Calculations on a surface Ta atom (bonded to 5 N, and to F of the adsorbate; 0.5 Å below the adsorbate-free surface's top heavy atom; one of 2 alike) beside reacted F2 (split into 2 × F (on Ta)) on distorted cubic TaN(100) without adsorbates (surface coverage 0.65 nm⁻²) with r²SCAN+rVV10 (remark: the thin slab distorts; the surface is metastable, as it has a lower form; other products may be lower) yield a d$_{min}$(Ta–N) of 2.20 Å, a longest Ta–N bond length of 2.32 Å and a d(Ta–F_ads) of 1.90 Å.